Calculated properties

Crystal	Symmetry	System	Method	Remark	Result
HfO2	Pca21	Si on Hf's site next to interstitial O, in its lowest form at each charge	DFT-r2SCAN	not checked against measurements	transition level above valence band (+1/0) 0.53 eV; pressure coefficient of the transition level's height above the valence band (+1/0) -1 meV/GPa; pressure coefficient of the transition level's depth below the conduction band (+1/0) 12 meV/GPa
cubic Sc2O3	Ia-3	interstitial Na	DD-RSH-CAM	a lower state may be missing; the carriers may be the host's own; the host's gap may be too wide; this method missed its lab check	transition level above valence band (+1/0) 6.10 eV; transition level below conduction band (+1/0) 1.18 eV
aluminium nitride	-	Ni substituting for Al, most stable geometry for each charge state	DFT-HSE06	not checked against measurements	transition level above valence band (0/-1) 2.23 eV; pressure coefficient of the transition level's height above the valence band (0/-1) 16 meV/GPa; pressure coefficient of the transition level's depth below the conduction band (0/-1) 28 meV/GPa
monoclinic zirconium(IV) oxide	-	Zr vacancy, total magnetic moment 1 μB for q = -3 and 0 μB for q = -4	DFT-r2SCAN	one charge is never the lowest (negative U); this method missed its lab check	transition level above valence band (-3/-4) 1.06 eV; transition level below conduction band (-3/-4) 3.10 eV
pair of adjacent Te vacancies in the same atomic plane of a freestanding 2H-MoTe2 monolayer	-	-	r2SCAN+rVV10	such values missed their lab check	transition level above valence band (-1/-2) 1.36 eV; transition level below conduction band (-1/-2) -0.19 eV; transition level relative to the vacuum level (-1/-2) -3.71 eV
cubic AlAs4In3	P-43m	Ge substituting for Al, atomically ordered alloy	r2SCAN+rVV10 with HSE06 band edges + a hydrogenic model with r2SCAN's band mass	spin-orbit coupling matters here, and is left out; this method missed its lab check	transition level above valence band (+1/0) 1.03 eV; transition level below conduction band (+1/0) 0.00 eV
zinc-blende InP	F-43m	Ag on In's site	r2SCAN+rVV10 with HSE06 band edges + a polaron self-interaction correction	less sure for a partly filled d or f shell; may be too deep	transition level above valence band (-1/-2) 0.86 eV; transition level below conduction band (-1/-2) 0.55 eV
S_Ge in free-standing puckered monolayer GeS	-	-	DFT-HSE06	an unsure charge correction; a charge is only barely stable; such values missed their lab check	transition level above valence band (+2/+1) 0.10 eV; transition level below conduction band (+2/+1) 2.36 eV; transition level relative to the vacuum level (+2/+1) -5.49 eV